Relaxed structures from a DFT study of an adlayer of TiCp on Si/Ti-terminated C54-TiSi2(131) (axes a < b < c)

They can include metastable forms and reference structures, such as a clean host or a free molecule. Learned potentials proposed many of the starting structures, and made any amorphous part.

A slab (C10H10Si80Ti42, net moment 1 μB), relaxed in rev-vdW-DF2 with the first 60 atoms held:
142
Lattice="15.1954 0 0 -5.8496 12.1247 0 0 0 27.5" pbc="T T F"
Si 11.738 0.119 6.04
Si 14.413 0.924 6
Ti 1.853 1.734 6.02
Si 4.489 2.544 6.04
Si 7.165 3.349 6
Ti 9.801 4.159 6.02
Si 12.437 4.969 6.04
Si -0.084 5.774 6
Ti 2.553 6.584 6.02
Si 5.189 7.394 6.04
Si 7.864 8.199 6
Ti 10.5 9.009 6.02
Si -2.059 9.819 6.04
Si 0.616 10.623 6
Ti 3.252 11.434 6.02
Si 3.791 0.17 6.575
Ti 6.427 0.98 6.595
Si 9.063 1.79 6.615
Si 11.738 2.595 6.575
Ti -0.821 3.405 6.595
Si 1.815 4.215 6.615
Si 4.49 5.019 6.575
Ti 7.126 5.83 6.595
Si 9.763 6.64 6.615
Si -2.758 7.444 6.575
Ti -0.122 8.255 6.595
Si 2.514 9.065 6.615
Si 5.189 9.869 6.575
Ti 7.826 10.679 6.595
Si -4.734 11.49 6.615
Si 10.264 0.332 8.302
Ti 12.9 1.142 8.322
Si 0.341 1.952 8.342
Si 3.016 2.757 8.302
Ti 5.652 3.567 8.322
Si 8.288 4.377 8.342
Si 10.963 5.181 8.302
Ti -1.596 5.992 8.322
Si 1.04 6.802 8.342
Si 3.715 7.606 8.302
Ti 6.351 8.417 8.322
Si 8.988 9.227 8.342
Si -3.533 10.031 8.302
Ti -0.897 10.842 8.322
Si 1.74 11.652 8.342
Ti 2.279 0.388 8.898
Si 4.915 1.198 8.918
Si 7.59 2.002 8.878
Ti 10.226 2.812 8.898
Si 12.862 3.623 8.918
Si 0.342 4.427 8.878
Ti 2.978 5.237 8.898
Si 5.614 6.048 8.918
Si 8.289 6.852 8.878
Ti 10.925 7.662 8.898
Si -1.634 8.473 8.918
Si 1.041 9.277 8.878
Ti 3.677 10.087 8.898
Si 6.313 10.898 8.918
Si 8.988 11.702 8.878
Si 11.394 1.36 10.648
Si 14.054 2.147 10.616
Si 6.803 4.593 10.596
Ti 9.47 5.387 10.631
Si -0.465 7.005 10.623
Si 7.493 9.415 10.63
Si 0.239 11.878 10.628
Ti 8.707 0.566 10.721
Ti 1.476 2.975 10.662
Si 4.112 3.801 10.683
Si 12.069 6.219 10.678
Ti 2.155 7.836 10.69
Si 4.793 8.653 10.713
Ti 10.122 10.243 10.679
Si -2.437 11.081 10.677
Si 3.445 1.448 11.171
Ti 6.079 2.232 11.248
Si 11.418 3.84 11.192
Ti -1.176 4.624 11.199
Si 1.4 5.459 11.245
Si 4.105 6.299 11.184
Si -3.085 8.713 11.15
Ti -0.485 9.495 11.181
Si 4.849 11.132 11.23
Ti 7.483 11.9 11.199
Si 0.726 0.613 11.262
Si 8.702 3.047 11.261
Ti 6.745 7.064 11.332
Si 9.356 7.874 11.29
Si 2.119 10.328 11.267
Si 8.033 5.447 12.765
Si 10.084 1.552 12.858
Ti 12.554 2.341 12.898
Si -0.076 3.147 12.941
Si 2.731 3.992 12.892
Ti 5.274 4.796 12.861
Si 10.72 6.394 12.883
Ti -1.995 7.229 12.891
Ti 5.99 9.593 12.923
Si -3.795 11.278 12.887
Ti -1.287 12.089 12.878
Si 0.568 8.036 12.961
Si 3.347 8.882 13.01
Si 8.586 10.458 12.989
Si 7.103 0.791 13.111
Ti 1.946 1.645 13.444
Ti 2.53 6.477 13.421
Ti 10.665 8.92 13.399
Si 0.652 10.5 13.421
Si 14.512 0.768 13.495
Si 4.587 2.393 13.493
Ti 9.934 4.016 13.51
Si 12.599 4.793 13.524
Si -0.048 5.611 13.464
Si 4.999 7.238 13.516
Si 8.156 8.161 13.537
Si -1.893 9.681 13.514
Ti 3.301 11.396 13.504
Si 6.092 12.041 13.524
Si 7.179 3.417 13.909
Ti 6.934 6.393 14.809
Ti 8.741 1.701 14.973
H 3.404 10.776 15.647
C 3.183 11.797 16.03
H 0.94 11.789 16.187
C 7.737 0.137 16.438
H 11.081 0.484 16.469
C 10.003 0.562 16.598
H 8.782 5.035 16.795
C 7.933 5.715 16.809
C 7.994 7.136 16.788
C 6.664 7.634 16.83
H 8.898 7.737 16.755
H 6.375 8.682 16.802
H 6.172 4.322 16.881
C 6.558 5.338 16.865
C 5.78 6.525 16.884
H 4.695 6.577 16.917
C 7.91 1.33 17.172
C 9.312 1.596 17.27
H 7.114 1.945 17.587
H 9.768 2.443 17.778

A slab (C10H10Si80Ti42, net moment 1.1 μB), relaxed in rev-vdW-DF2 with the first 60 atoms held:
142
Lattice="15.1954 0 0 -5.8496 12.1247 0 0 0 27.5" pbc="T T F"
Si 11.738 0.119 6.04
Si 14.413 0.924 6
Ti 1.853 1.734 6.02
Si 4.489 2.544 6.04
Si 7.165 3.349 6
Ti 9.801 4.159 6.02
Si 12.437 4.969 6.04
Si -0.084 5.774 6
Ti 2.553 6.584 6.02
Si 5.189 7.394 6.04
Si 7.864 8.199 6
Ti 10.5 9.009 6.02
Si -2.059 9.819 6.04
Si 0.616 10.623 6
Ti 3.252 11.434 6.02
Si 3.791 0.17 6.575
Ti 6.427 0.98 6.595
Si 9.063 1.79 6.615
Si 11.738 2.595 6.575
Ti -0.821 3.405 6.595
Si 1.815 4.215 6.615
Si 4.49 5.019 6.575
Ti 7.126 5.83 6.595
Si 9.763 6.64 6.615
Si -2.758 7.444 6.575
Ti -0.122 8.255 6.595
Si 2.514 9.065 6.615
Si 5.189 9.869 6.575
Ti 7.826 10.679 6.595
Si -4.734 11.49 6.615
Si 10.264 0.332 8.302
Ti 12.9 1.142 8.322
Si 0.341 1.952 8.342
Si 3.016 2.757 8.302
Ti 5.652 3.567 8.322
Si 8.288 4.377 8.342
Si 10.963 5.181 8.302
Ti -1.596 5.992 8.322
Si 1.04 6.802 8.342
Si 3.715 7.606 8.302
Ti 6.351 8.417 8.322
Si 8.988 9.227 8.342
Si -3.533 10.031 8.302
Ti -0.897 10.842 8.322
Si 1.74 11.652 8.342
Ti 2.279 0.388 8.898
Si 4.915 1.198 8.918
Si 7.59 2.002 8.878
Ti 10.226 2.812 8.898
Si 12.862 3.623 8.918
Si 0.342 4.427 8.878
Ti 2.978 5.237 8.898
Si 5.614 6.048 8.918
Si 8.289 6.852 8.878
Ti 10.925 7.662 8.898
Si -1.634 8.473 8.918
Si 1.041 9.277 8.878
Ti 3.677 10.087 8.898
Si 6.313 10.898 8.918
Si 8.988 11.702 8.878
Si 14.071 2.153 10.608
Si 6.796 4.58 10.608
Si -0.431 7.002 10.607
Si 7.505 9.427 10.624
Si 0.239 11.852 10.611
Ti 8.717 0.563 10.693
Si 11.394 1.387 10.657
Ti 1.481 2.975 10.669
Si 4.114 3.797 10.674
Ti 9.408 5.41 10.713
Si 12.08 6.223 10.656
Ti 2.179 7.832 10.67
Si 4.82 8.659 10.686
Ti 10.121 10.254 10.683
Si -2.447 11.068 10.693
Si 3.448 1.436 11.17
Ti 6.071 2.207 11.205
Si 11.388 3.882 11.217
Ti -1.17 4.634 11.2
Si 4.143 6.3 11.166
Ti 6.775 7.053 11.236
Si -3.102 8.706 11.18
Ti -0.477 9.478 11.198
Si 4.842 11.169 11.199
Ti 7.477 11.91 11.217
Si 0.733 0.607 11.283
Si 8.683 3.04 11.291
Si 1.43 5.463 11.262
Si 9.39 7.881 11.293
Si 2.118 10.319 11.272
Si 10.079 1.572 12.922
Ti 12.569 2.376 12.862
Si 2.752 3.994 12.911
Ti 5.268 4.812 12.854
Ti -1.939 7.22 12.857
Si 0.641 8.013 12.949
Si 3.448 8.853 12.918
Ti 5.967 9.669 12.879
Ti -1.275 12.077 12.879
Si 7.131 0.731 13.014
Si -0.058 3.158 12.954
Si 10.773 6.382 12.984
Si 8.571 10.435 12.99
Si -3.792 11.252 12.975
Si 7.84 5.598 13.096
Ti 1.958 1.639 13.449
Ti 2.651 6.496 13.445
Si 14.498 0.773 13.499
Si 4.594 2.397 13.492
Ti 9.863 4.054 13.537
Si 12.632 4.815 13.548
Si -0.002 5.623 13.48
Si 5.283 7.243 13.498
Ti 10.6 8.861 13.473
Si -1.92 9.665 13.506
Si 0.655 10.472 13.486
Ti 3.321 11.383 13.483
Si 7.127 3.224 13.55
Si 7.85 8.122 13.596
Si 6.062 12.105 13.564
Ti 8.609 1.769 15.001
Ti 9.33 6.743 15.069
H 10.126 4.498 15.533
H -4.343 9.507 15.505
C 9.649 3.534 15.925
C 10.395 8.582 15.934
H 11.433 2.172 16.07
H -3.026 7.217 16.157
C 10.412 2.399 16.371
C 11.141 7.455 16.421
H 8.31 9.278 16.416
H 7.553 4.181 16.461
C 9.094 8.537 16.546
C 8.363 3.463 16.572
C 9.577 1.597 17.179
C 10.286 6.691 17.243
C 8.315 2.252 17.303
C 9.023 7.354 17.32
H 9.847 0.643 17.625
H 10.54 5.75 17.727
H 7.454 1.873 17.851
H 8.155 7.005 17.875

A slab (C10H10Si80Ti42, net moment 1.4 μB), relaxed in rev-vdW-DF2 with the first 60 atoms held:
142
Lattice="15.1954 0 0 -5.8496 12.1247 0 0 0 27.5" pbc="T T F"
Si 11.738 0.119 6.04
Si 14.413 0.924 6
Ti 1.853 1.734 6.02
Si 4.489 2.544 6.04
Si 7.165 3.349 6
Ti 9.801 4.159 6.02
Si 12.437 4.969 6.04
Si -0.084 5.774 6
Ti 2.553 6.584 6.02
Si 5.189 7.394 6.04
Si 7.864 8.199 6
Ti 10.5 9.009 6.02
Si -2.059 9.819 6.04
Si 0.616 10.623 6
Ti 3.252 11.434 6.02
Si 3.791 0.17 6.575
Ti 6.427 0.98 6.595
Si 9.063 1.79 6.615
Si 11.738 2.595 6.575
Ti -0.821 3.405 6.595
Si 1.815 4.215 6.615
Si 4.49 5.019 6.575
Ti 7.126 5.83 6.595
Si 9.763 6.64 6.615
Si -2.758 7.444 6.575
Ti -0.122 8.255 6.595
Si 2.514 9.065 6.615
Si 5.189 9.869 6.575
Ti 7.826 10.679 6.595
Si -4.734 11.49 6.615
Si 10.264 0.332 8.302
Ti 12.9 1.142 8.322
Si 0.341 1.952 8.342
Si 3.016 2.757 8.302
Ti 5.652 3.567 8.322
Si 8.288 4.377 8.342
Si 10.963 5.181 8.302
Ti -1.596 5.992 8.322
Si 1.04 6.802 8.342
Si 3.715 7.606 8.302
Ti 6.351 8.417 8.322
Si 8.988 9.227 8.342
Si -3.533 10.031 8.302
Ti -0.897 10.842 8.322
Si 1.74 11.652 8.342
Ti 2.279 0.388 8.898
Si 4.915 1.198 8.918
Si 7.59 2.002 8.878
Ti 10.226 2.812 8.898
Si 12.862 3.623 8.918
Si 0.342 4.427 8.878
Ti 2.978 5.237 8.898
Si 5.614 6.048 8.918
Si 8.289 6.852 8.878
Ti 10.925 7.662 8.898
Si -1.634 8.473 8.918
Si 1.041 9.277 8.878
Ti 3.677 10.087 8.898
Si 6.313 10.898 8.918
Si 8.988 11.702 8.878
Si 14.041 2.154 10.605
Si 4.14 3.798 10.646
Si 6.819 4.578 10.605
Si -0.443 7.001 10.619
Si 7.49 9.433 10.62
Si 0.265 11.855 10.621
Ti 8.725 0.55 10.673
Si 11.36 1.369 10.672
Ti 1.471 2.98 10.692
Ti 9.426 5.407 10.672
Si 12.058 6.234 10.692
Ti 2.172 7.828 10.679
Si 4.798 8.646 10.694
Ti 10.107 10.268 10.713
Si -2.399 11.085 10.658
Si 3.45 1.453 11.205
Ti 6.074 2.212 11.206
Si 11.39 3.87 11.169
Ti -1.179 4.635 11.215
Si 4.14 6.285 11.187
Ti 6.769 7.056 11.198
Si -3.105 8.738 11.2
Ti -0.463 9.479 11.205
Si 4.844 11.139 11.176
Ti 7.471 11.913 11.22
Si 0.725 0.624 11.277
Si 8.676 3.037 11.268
Si 1.439 5.457 11.294
Si 9.375 7.891 11.286
Si 2.129 10.304 11.282
Si 10.002 1.564 12.911
Ti 12.523 2.368 12.856
Ti 5.309 4.796 12.851
Ti -1.98 7.231 12.879
Ti 5.965 9.648 12.874
Si -3.718 11.271 12.872
Ti -1.246 12.078 12.896
Si 7.179 0.733 12.961
Si -0.113 3.168 13.015
Si 2.818 3.972 12.955
Si 7.885 5.59 12.956
Si 10.694 6.437 12.952
Si 0.619 7.996 12.993
Si 3.45 8.817 12.972
Si 8.528 10.484 13.076
Ti 9.894 4.069 13.447
Si 7.901 8.059 13.438
Ti 3.352 11.335 13.449
Ti 1.918 1.646 13.477
Si 7.24 3.201 13.485
Si 12.523 4.808 13.482
Ti 2.643 6.426 13.492
Si 5.325 7.238 13.517
Ti 10.561 8.973 13.498
Si -1.858 9.663 13.523
Si 0.701 10.465 13.491
Si 6.002 12.081 13.491
Si 4.658 2.4 13.556
Si -0.095 5.667 13.589
Si 14.418 0.887 13.733
Ti 1.341 4.165 15.034
Ti -5.045 11.445 14.989
H 2.995 6.853 15.602
H 10.645 8.375 15.635
C 2.504 5.93 15.986
C 10.428 9.397 16.014
H 4.22 4.479 16.073
H 8.183 9.402 16.162
C 3.209 4.743 16.378
C 9.132 9.865 16.425
H 0.455 6.668 16.547
H -2.715 10.186 16.477
C 1.216 5.895 16.619
C -3.793 10.272 16.6
C 2.343 3.959 17.169
C 9.311 11.045 17.177
C 1.111 4.669 17.317
C -4.481 11.299 17.284
H 2.572 2.98 17.583
H 8.517 11.667 17.584
H 1.828 0.014 17.799
H 0.235 4.319 17.861

A slab (C15H15Si80Ti43, net moment 0.9 μB), relaxed in rev-vdW-DF2 with the first 60 atoms held:
153
Lattice="15.1954 0 0 -5.8496 12.1247 0 0 0 27.5" pbc="T T F"
Si 11.738 0.119 6.04
Si 14.413 0.924 6
Ti 1.853 1.734 6.02
Si 4.489 2.544 6.04
Si 7.165 3.349 6
Ti 9.801 4.159 6.02
Si 12.437 4.969 6.04
Si -0.084 5.774 6
Ti 2.553 6.584 6.02
Si 5.189 7.394 6.04
Si 7.864 8.199 6
Ti 10.5 9.009 6.02
Si -2.059 9.819 6.04
Si 0.616 10.623 6
Ti 3.252 11.434 6.02
Si 3.791 0.17 6.575
Ti 6.427 0.98 6.595
Si 9.063 1.79 6.615
Si 11.738 2.595 6.575
Ti -0.821 3.405 6.595
Si 1.815 4.215 6.615
Si 4.49 5.019 6.575
Ti 7.126 5.83 6.595
Si 9.763 6.64 6.615
Si -2.758 7.444 6.575
Ti -0.122 8.255 6.595
Si 2.514 9.065 6.615
Si 5.189 9.869 6.575
Ti 7.826 10.679 6.595
Si -4.734 11.49 6.615
Si 10.264 0.332 8.302
Ti 12.9 1.142 8.322
Si 0.341 1.952 8.342
Si 3.016 2.757 8.302
Ti 5.652 3.567 8.322
Si 8.288 4.377 8.342
Si 10.963 5.181 8.302
Ti -1.596 5.992 8.322
Si 1.04 6.802 8.342
Si 3.715 7.606 8.302
Ti 6.351 8.417 8.322
Si 8.988 9.227 8.342
Si -3.533 10.031 8.302
Ti -0.897 10.842 8.322
Si 1.74 11.652 8.342
Ti 2.279 0.388 8.898
Si 4.915 1.198 8.918
Si 7.59 2.002 8.878
Ti 10.226 2.812 8.898
Si 12.862 3.623 8.918
Si 0.342 4.427 8.878
Ti 2.978 5.237 8.898
Si 5.614 6.048 8.918
Si 8.289 6.852 8.878
Ti 10.925 7.662 8.898
Si -1.634 8.473 8.918
Si 1.041 9.277 8.878
Ti 3.677 10.087 8.898
Si 6.313 10.898 8.918
Si 8.988 11.702 8.878
Si 14.042 2.157 10.609
Si 4.129 3.785 10.64
Si 6.798 4.578 10.609
Si -0.433 7.002 10.612
Si 7.492 9.43 10.608
Si 0.257 11.847 10.614
Ti 8.722 0.551 10.673
Si 11.353 1.376 10.693
Ti 1.462 2.979 10.693
Ti 9.408 5.416 10.714
Si 12.088 6.227 10.65
Ti 2.178 7.821 10.67
Si 4.803 8.636 10.676
Ti 10.108 10.265 10.711
Si -2.421 11.072 10.663
Si 3.438 1.433 11.205
Ti 6.071 2.203 11.184
Si 11.392 3.885 11.194
Ti -1.163 4.642 11.218
Si 4.148 6.274 11.167
Ti 6.768 7.061 11.221
Si -3.112 8.72 11.205
Ti -0.474 9.479 11.203
Si 4.838 11.142 11.173
Ti 7.469 11.913 11.232
Si 0.722 0.621 11.314
Si 8.68 3.034 11.275
Si 1.434 5.457 11.264
Si 9.377 7.899 11.299
Si 2.122 10.307 11.267
Si 2.813 3.956 12.839
Ti 12.519 2.366 12.871
Ti 5.275 4.773 12.868
Si 10.757 6.44 12.934
Ti -1.942 7.206 12.863
Si 3.445 8.831 12.908
Ti 5.957 9.635 12.855
Si -3.729 11.265 12.918
Ti -1.249 12.055 12.887
Si 7.164 0.726 12.962
Si 9.993 1.578 12.963
Si 0.622 8.005 12.969
Si -0.129 3.201 13.095
Si 7.802 5.591 13.059
Si 8.495 10.442 13.082
Si 7.206 3.175 13.431
Ti 3.34 11.334 13.443
Ti 1.923 1.649 13.536
Si 4.685 2.369 13.521
Ti 9.86 4.118 13.479
Si 12.598 4.796 13.48
Ti 2.642 6.446 13.459
Si 5.286 7.21 13.5
Ti 10.568 8.933 13.534
Si -1.876 9.644 13.508
Si 0.697 10.458 13.49
Si 5.973 12.072 13.497
Si 14.408 0.82 13.601
Si 7.836 8.069 13.592
Si -0.042 5.745 13.755
Ti 1.524 4.134 14.979
Ti 9.331 6.52 15.03
Ti -5.134 11.38 15.024
H 9.875 3.435 15.536
H 10.611 8.335 15.492
H 1.996 1.109 15.55
C 9.654 4.449 15.947
C 10.343 9.374 15.914
C 1.762 2.152 15.961
H -0.485 2.22 16.131
H 7.409 4.434 16.104
H 8.088 9.406 16.054
C 0.481 2.632 16.416
H 3.837 2.873 16.432
C 8.356 4.888 16.389
C 9.045 9.816 16.372
H 11.704 5.222 16.45
H -2.794 10.098 16.462
C 2.764 2.976 16.582
C 10.626 5.296 16.581
C -3.871 10.18 16.595
C 0.701 3.786 17.202
C 8.533 6.028 17.205
C 9.238 10.932 17.22
C 2.108 3.999 17.302
C 9.934 6.278 17.322
C -4.556 11.152 17.355
H -0.072 4.416 17.637
H 7.74 6.624 17.652
H 8.452 11.53 17.677
H 2.592 4.816 17.834
H 10.388 7.101 17.869
H -4.092 11.956 17.924

A slab (C15H15Si80Ti43, net moment 1.3 μB), relaxed in rev-vdW-DF2 with the first 60 atoms held:
153
Lattice="15.1954 0 0 -5.8496 12.1247 0 0 0 27.5" pbc="T T F"
Si 11.738 0.119 6.04
Si 14.413 0.924 6
Ti 1.853 1.734 6.02
Si 4.489 2.544 6.04
Si 7.165 3.349 6
Ti 9.801 4.159 6.02
Si 12.437 4.969 6.04
Si -0.084 5.774 6
Ti 2.553 6.584 6.02
Si 5.189 7.394 6.04
Si 7.864 8.199 6
Ti 10.5 9.009 6.02
Si -2.059 9.819 6.04
Si 0.616 10.623 6
Ti 3.252 11.434 6.02
Si 3.791 0.17 6.575
Ti 6.427 0.98 6.595
Si 9.063 1.79 6.615
Si 11.738 2.595 6.575
Ti -0.821 3.405 6.595
Si 1.815 4.215 6.615
Si 4.49 5.019 6.575
Ti 7.126 5.83 6.595
Si 9.763 6.64 6.615
Si -2.758 7.444 6.575
Ti -0.122 8.255 6.595
Si 2.514 9.065 6.615
Si 5.189 9.869 6.575
Ti 7.826 10.679 6.595
Si -4.734 11.49 6.615
Si 10.264 0.332 8.302
Ti 12.9 1.142 8.322
Si 0.341 1.952 8.342
Si 3.016 2.757 8.302
Ti 5.652 3.567 8.322
Si 8.288 4.377 8.342
Si 10.963 5.181 8.302
Ti -1.596 5.992 8.322
Si 1.04 6.802 8.342
Si 3.715 7.606 8.302
Ti 6.351 8.417 8.322
Si 8.988 9.227 8.342
Si -3.533 10.031 8.302
Ti -0.897 10.842 8.322
Si 1.74 11.652 8.342
Ti 2.279 0.388 8.898
Si 4.915 1.198 8.918
Si 7.59 2.002 8.878
Ti 10.226 2.812 8.898
Si 12.862 3.623 8.918
Si 0.342 4.427 8.878
Ti 2.978 5.237 8.898
Si 5.614 6.048 8.918
Si 8.289 6.852 8.878
Ti 10.925 7.662 8.898
Si -1.634 8.473 8.918
Si 1.041 9.277 8.878
Ti 3.677 10.087 8.898
Si 6.313 10.898 8.918
Si 8.988 11.702 8.878
Si 14.036 2.15 10.606
Si 4.131 3.792 10.642
Si 6.81 4.581 10.595
Si -0.428 7 10.605
Si 7.496 9.431 10.609
Si 0.26 11.849 10.623
Ti 8.723 0.551 10.677
Si 11.351 1.375 10.691
Ti 1.47 2.975 10.687
Ti 9.411 5.419 10.715
Si 12.088 6.231 10.652
Ti 2.173 7.831 10.673
Si 4.801 8.64 10.687
Ti 10.109 10.265 10.703
Si -2.412 11.074 10.658
Si 3.448 1.442 11.197
Ti 6.068 2.211 11.193
Si 11.393 3.882 11.187
Ti -1.167 4.636 11.193
Si 4.135 6.286 11.18
Ti 6.772 7.063 11.223
Si -3.114 8.723 11.206
Ti -0.47 9.475 11.21
Si 4.838 11.14 11.177
Ti 7.468 11.91 11.23
Si 0.717 0.618 11.272
Si 8.678 3.036 11.28
Si 1.446 5.455 11.286
Si 9.38 7.903 11.312
Si 2.131 10.303 11.28
Ti 5.297 4.779 12.83
Ti 12.523 2.367 12.873
Si 10.766 6.447 12.937
Ti -1.946 7.22 12.859
Ti 5.969 9.638 12.854
Si -3.732 11.253 12.86
Ti -1.258 12.069 12.896
Si 7.167 0.73 12.967
Si 9.997 1.58 12.964
Si -0.119 3.164 13.007
Si 2.815 3.964 12.952
Si 0.628 7.996 12.988
Si 3.441 8.817 12.982
Si 7.816 5.595 13.058
Si 8.53 10.479 13.089
Si 7.201 3.179 13.442
Ti 1.918 1.64 13.466
Ti 9.866 4.12 13.481
Si 12.597 4.806 13.476
Ti 2.635 6.418 13.494
Si 5.285 7.211 13.49
Ti 10.575 8.94 13.55
Si -1.864 9.65 13.523
Si 0.692 10.463 13.498
Ti 3.346 11.334 13.451
Si 5.977 12.074 13.485
Si 4.66 2.392 13.557
Si -0.075 5.65 13.572
Si 7.852 8.096 13.613
Si 14.414 0.883 13.727
Ti 1.339 4.131 15.031
Ti 9.335 6.516 15.022
Ti -5.022 11.477 14.998
H 9.915 3.443 15.551
H 2.942 6.846 15.611
H 10.641 8.433 15.562
H 4.231 4.492 16.022
C 9.686 4.455 15.959
C 2.483 5.905 15.991
C 10.414 9.481 15.962
H 7.443 4.415 16.132
H 8.163 9.534 16.109
C 3.222 4.73 16.354
C 8.386 4.884 16.406
H 11.73 5.257 16.439
C 9.123 9.952 16.404
H -2.717 10.215 16.466
C 10.652 5.32 16.577
C 1.207 5.829 16.643
H 0.426 6.584 16.593
C -3.793 10.307 16.602
C 2.388 3.913 17.147
C 8.554 6.035 17.209
C 9.326 11.1 17.203
C 1.143 4.591 17.326
C 9.953 6.302 17.313
C -4.465 11.32 17.322
H 2.647 2.932 17.539
H 8.543 11.723 17.63
H 7.757 6.624 17.657
H 1.858 0.011 17.865
H 0.286 4.211 17.88
H 10.401 7.136 17.85

A slab (C15H15Si80Ti43, net moment 2.2 μB), relaxed in rev-vdW-DF2 with the first 60 atoms held:
153
Lattice="15.1954 0 0 -5.8496 12.1247 0 0 0 27.5" pbc="T T F"
Si 11.738 0.119 6.04
Si 14.413 0.924 6
Ti 1.853 1.734 6.02
Si 4.489 2.544 6.04
Si 7.165 3.349 6
Ti 9.801 4.159 6.02
Si 12.437 4.969 6.04
Si -0.084 5.774 6
Ti 2.553 6.584 6.02
Si 5.189 7.394 6.04
Si 7.864 8.199 6
Ti 10.5 9.009 6.02
Si -2.059 9.819 6.04
Si 0.616 10.623 6
Ti 3.252 11.434 6.02
Si 3.791 0.17 6.575
Ti 6.427 0.98 6.595
Si 9.063 1.79 6.615
Si 11.738 2.595 6.575
Ti -0.821 3.405 6.595
Si 1.815 4.215 6.615
Si 4.49 5.019 6.575
Ti 7.126 5.83 6.595
Si 9.763 6.64 6.615
Si -2.758 7.444 6.575
Ti -0.122 8.255 6.595
Si 2.514 9.065 6.615
Si 5.189 9.869 6.575
Ti 7.826 10.679 6.595
Si -4.734 11.49 6.615
Si 10.264 0.332 8.302
Ti 12.9 1.142 8.322
Si 0.341 1.952 8.342
Si 3.016 2.757 8.302
Ti 5.652 3.567 8.322
Si 8.288 4.377 8.342
Si 10.963 5.181 8.302
Ti -1.596 5.992 8.322
Si 1.04 6.802 8.342
Si 3.715 7.606 8.302
Ti 6.351 8.417 8.322
Si 8.988 9.227 8.342
Si -3.533 10.031 8.302
Ti -0.897 10.842 8.322
Si 1.74 11.652 8.342
Ti 2.279 0.388 8.898
Si 4.915 1.198 8.918
Si 7.59 2.002 8.878
Ti 10.226 2.812 8.898
Si 12.862 3.623 8.918
Si 0.342 4.427 8.878
Ti 2.978 5.237 8.898
Si 5.614 6.048 8.918
Si 8.289 6.852 8.878
Ti 10.925 7.662 8.898
Si -1.634 8.473 8.918
Si 1.041 9.277 8.878
Ti 3.677 10.087 8.898
Si 6.313 10.898 8.918
Si 8.988 11.702 8.878
Si 11.393 1.363 10.634
Si 14.059 2.16 10.598
Si 4.136 3.783 10.634
Si 6.812 4.573 10.61
Si -0.45 7 10.626
Si 7.481 9.426 10.618
Si 0.252 11.857 10.603
Ti 8.708 0.562 10.698
Ti 1.463 2.986 10.691
Ti 9.422 5.404 10.679
Si 12.045 6.224 10.693
Ti 2.175 7.823 10.682
Si 4.793 8.645 10.698
Ti 10.104 10.265 10.721
Si -2.419 11.078 10.659
Si 3.434 1.443 11.203
Ti 6.081 2.213 11.21
Si 11.39 3.858 11.175
Ti -1.182 4.64 11.242
Si 4.143 6.272 11.171
Ti 6.759 7.05 11.204
Si -3.107 8.726 11.193
Ti -0.472 9.485 11.19
Si 4.841 11.15 11.196
Ti 7.484 11.914 11.209
Si 0.738 0.626 11.309
Si 8.689 3.039 11.269
Si 1.428 5.46 11.274
Si 9.362 7.886 11.29
Si 2.122 10.312 11.287
Ti 12.541 2.349 12.846
Si 2.812 3.97 12.847
Si 10.066 1.553 12.853
Ti 5.288 4.773 12.854
Ti -1.982 7.214 12.88
Si 3.45 8.843 12.932
Ti 5.956 9.631 12.888
Si -3.723 11.277 12.934
Ti -1.249 12.053 12.867
Si 7.858 5.579 12.98
Si 10.688 6.428 12.954
Si 0.606 8.01 12.984
Si 7.119 0.769 13.077
Si -0.121 3.197 13.088
Si 8.492 10.435 13.072
Si 7.881 8.023 13.449
Si 0.674 10.463 13.444
Ti 1.929 1.654 13.543
Si 4.666 2.354 13.487
Ti 9.882 4.026 13.478
Si 12.514 4.782 13.482
Ti 2.641 6.452 13.471
Si 5.308 7.215 13.512
Ti 10.561 8.961 13.483
Si -1.866 9.654 13.508
Ti 3.31 11.378 13.494
Si 6.049 12.063 13.5
Si 14.424 0.813 13.6
Si 7.196 3.311 13.759
Si -0.071 5.759 13.774
Ti 8.736 1.677 14.975
Ti 1.503 4.153 14.979
Ti -5.154 11.345 15.019
H 2.011 1.125 15.557
H 10.637 8.28 15.557
H 3.292 10.73 15.635
C 1.785 2.17 15.963
C 10.393 9.289 15.965
C 3.125 11.757 16.023
H 8.149 9.229 16.114
H -0.461 2.213 16.159
H 0.887 11.849 16.219
H 11.063 0.351 16.419
C 0.504 2.636 16.432
H 3.857 2.923 16.401
C 9.085 9.707 16.395
C 7.708 0.151 16.46
H -2.77 10.107 16.47
C 9.993 0.479 16.571
C 2.784 3.01 16.565
C -3.851 10.162 16.593
C 7.949 1.333 17.194
C 0.719 3.795 17.212
C 9.234 10.861 17.196
C 9.362 1.541 17.258
C 2.124 4.027 17.291
C -4.565 11.139 17.318
H 7.189 1.988 17.616
H 8.427 11.443 17.637
H 9.864 2.372 17.749
H -0.056 4.419 17.652
H 2.606 4.852 17.813
H -4.131 11.976 17.862
